Simulation summary

r2SCAN on HSE06 geometries predicts that the Ga–N complex (Ga_Al–N_i) in 2H-AlN (charge +2, spin 1/2, about C1 symmetry, nucleus: N with 4 Al at 1.85 to 1.91 Å, 2.85 Å from the atom with the most spin) has a ¹⁴N NQCC of 0.30 MHz and a N↑ − N↓ in the atom's Voronoi cell of 0.028 electrons.